First-principles data

HISS run on monoclinic HfO₂, hafnium-site lithium (Li_{Hf}), net magnetization 2 μB (q = +1), 1 μB (q = 0) (remark: the same atoms are lower as another defect; such values missed their lab check) finished: vertical transition energy for radiative electron capture, initial charge state +1 = 3.71 eV
r²SCAN run on β-N₄Si₃, silicon-site yttrium (Y_{Si}), net magnetization 1 μB (q = 0), 0 μB (q = -1) (remark: such energies were too low in their lab check) finished: vertical transition energy for radiative electron capture, initial charge state 0 = 4.18 eV, vertical photoionisation energy for hole release from charge state 0 = 0.81 eV